Computed values

Q: What does DFT (r2SCAN) give for the P-P pair (P_Si–P_Si) in beta-silicon nitride (P6₃/m, No. 176) (charge -2, C1 symmetry, local vibrational mode: the 4th highest of 4 found about its light atoms, in a phonon gap) (remark: its lab check passed, but had no case like this; further local modes may be missing)?
A: The ω_harm is 795 cm-1.

Q: What does r2SCAN+rVV10 give for a gain peak (mostly the rock of CH3 bonded to N; the higher in wavenumber of 2 such) in the infrared difference spectrum (after less before, reacting groups only, field normal to the surface, 20 cm-1 line width) of the step O-H* + SiMe2(NMe2)2 → O-SiMe(NMe2)2* + CH4 on hydroxylated α-cristobalite SiO₂(101) (single silanols, 4.9 OH/nm²) (simulation cell of 1.6 nm²) (remark: such values missed their lab check in r2SCAN+rVV10; the product may have lower forms)?
A: The harmonic vibrational wavenumber ν̃ is 1326 cm-1.

Task: estimate the rev-vdW-DF2 result for the band of the scissor of SiH2 bonded to two Si (one mode per cell) at the reacting site before the step H* + H* → H2(g) (with one atom from each of two neighbouring top atoms that aren't dimerised (SiH-H and GeH-H); each site atom also has an outer H) on Si(001)-(2×1):H surface (simulation cell of 2.4 nm²).
Answer: harmonic vibrational wavenumber ν̃ 881 cm-1

Q: What does PBEsol at r2SCAN's lattice give for the H-In pair (Hᵢ–In_Sn) in rutile tin dioxide (P4₂/mnm, No. 136) (charge 0, C1 symmetry, local vibrational mode: the highest of 3, mainly a stretch of O-H)?
A: The ω_harm is 3116 cm-1.

Task: estimate the DFT (PBEsol) result for the band of the Al-O stretch of OH bonded to two Al and Hf (mixed with the motion of the slab's own bonds; skeletal bend at Al bonded to six O; one mode per cell) at the reacting site before the step O-HfCl3* + H2O → O-HfCl2(OH)* + HCl (earlier: HfCl4 binds at O-H and loses Cl as HCl) on (0001)-oriented α-Al₂O₃ with a hydroxylated surface (15.3 bridging OH sites/nm²) (simulation cell of 1.4 nm²) (remark: such values missed their lab check in r2SCAN+rVV10; less sure, as it couples to atoms that were held).
Answer: harmonic vibrational wavenumber ν̃ 612 cm-1

Task: estimate the r2SCAN+rVV10 result for the band of the O-H stretch of OH bonded to Hf (one mode per cell) at the reacting site before the step O-H* + MoO2Cl2 → O-MoO2Cl* + HCl on hydroxylated monoclinic HfO2(-111), with 2.3 terminal OH and 2.3 bridging OH per nm² (1.3 nm² cell) (remark: such values missed their lab check in r2SCAN+rVV10).
Answer: harmonic vibrational wavenumber ν̃ 3809 cm-1, anharmonic frequency (Morse estimate) 3623 cm-1 and harmonic frequency with H replaced by D 2772 cm-1